DFT results

[PBEsol] Al3 As1 Ga2 Sb4 (Cm): atomic volume = 27.7 Å^3/atom
[rVV10] Ca2 Cr1 I1 O3 (P4/nmm): electron effective mass = 1.64 m_0
[MACE-MPA-0 (machine-learned potential)] O3 S1 Sr4 (P-43m): ΔEf = -2.45 eV atom⁻¹
[HSE06] Mg1 Se4 Zn3 (Pm): atomic volume = 24.0 Å^3/atom
[TM] Nb1 S5 W1 (P2₁/m): density of states within about 0.4 eV of the Fermi energy = 0.159 states/eV per atom
[PET-MAD-S 1.6 (machine-learned potential)] Ba1 Pb1 Y1 (I4/mmm): C44 = 18.57 GPa, Hill-averaged Poisson ratio = 0.241, aggregate compressional wave velocity VP = 3.067 km/s, shear sound speed (polycrystalline) = 1.791 km/s, ΘD (elastic) = 176.3 K
[MACE-MPA-0 (machine-learned potential)] Zn2SnSe4 (I-4): lowest zone-centre optic mode frequency (negative when imaginary) = 65.01 cm-1
[MACE-MPA-0 (machine-learned potential)] Ge1 S1 Sc2 (P3m1): ΔEf = -1.26 eV atom⁻¹
[r2SCAN] C2 Ge3 Si1 (Cm): lattice constant a = 11.42 Å, unit-cell edge length b = 3.439 Å, lattice constant c = 4.986 Å, density ρ = 5.062 g/cm³, mean nearest-neighbour distance = 1.865 Å, lattice angle β of the conventional cell = 115.3 deg
[r²SCAN-L] Na6H2ClF3 (Cm) (remark: doubtful: it includes the strain energy of another functional's geometry): ΔEf = -1.81 eV atom⁻¹
[r²SCAN+rVV10] Nb1 S1 Se5 Ti2 (P3m1), under biaxial strain of +2% in the (0001) plane: calculated VBM–CBM gap = 0.00 eV
[PBEsol] Pd12 Ta1 Ti1 V2 (I4/mmm): density ρ = 11.53 g/cm³, mean nearest-neighbour distance = 2.729 Å, lattice constant a = 5.472 Å, lattice constant c = 15.47 Å, mean distance between the tantalum site and the 12 closest atoms = 2.734 Å